Calculated properties

Within rev-vdW-DF2, HiPr-amd adsorbed on Cu(111) (HiPr-amd: N,N'-diisopropylacetamidine) is found to have a d_min(N–Cu), adsorbate N to surface Cu of 2.08 angstrom, a longest C–C bond in the adsorbed species of 1.53 angstrom and a max. C-N bond length (adsorbate) of 1.48 angstrom.